Calculated properties

SiO₂(101)-supported Re_6 (α-cristobalite phase, 2.4 –OSiMe3 and 2.4 –OH per nm² of surface), lowest-energy non-flat-lying structure | r2SCAN+rVV10 (remark: may include a change of the surface itself; an atom lies within the surface) | smallest Re-Re separation within the cluster: 2.40 Å | nearest-neighbor distance to a surface H atom: 2.14 Å | cluster net charge from Bader analysis: 0.10 e | Σm_Hirshfeld over the cluster atoms (spin only): 1.8 Bohr magnetons | cluster adhesion energy referenced to the unrelaxed gas-phase cluster in its supported shape (positive means bound): 2.92 eV
supported Re_6 cluster on bare AlN(101̄0), lowest-energy non-flat-lying structure | r2SCAN+rVV10 | smallest Re-Re separation within the cluster: 2.27 Å | nearest-neighbor distance to a surface N atom: 1.95 Å | cluster net charge from Bader analysis: -0.43 e | Σm_Hirshfeld over the cluster atoms (spin only): 0.2 Bohr magnetons | cluster adhesion energy referenced to the unrelaxed gas-phase cluster in its supported shape (positive means bound): 12.12 eV
Re_4 cluster adsorbed on Cu(111), lowest-energy non-flat-lying structure | r2SCAN+rVV10 | smallest Re-Re separation within the cluster: 2.27 Å | nearest-neighbor distance to a surface Cu atom: 2.45 Å | cluster net charge from Bader analysis: 0.35 e | Σm_Hirshfeld over the cluster atoms (spin only): 0.5 Bohr magnetons | cluster adhesion energy referenced to the unrelaxed gas-phase cluster in its supported shape (positive means bound): 8.17 eV
6-atom Re cluster on CH₃-terminated Si(111), with one CH₃ per top-layer Si atom, lowest-energy non-flat-lying structure | r2SCAN+rVV10 | smallest Re-Re separation within the cluster: 2.41 Å | nearest-neighbor distance to a surface H atom: 2.11 Å | cluster net charge from Bader analysis: 0.22 e | Σm_Hirshfeld over the cluster atoms (spin only): 1.8 Bohr magnetons | cluster adhesion energy referenced to the unrelaxed gas-phase cluster in its supported shape (positive means bound): 1.88 eV